First-principles data

hexagonal AuCdGa (No. 189) was studied in r²SCAN, where its volume equals 19.0 Å³ per atom.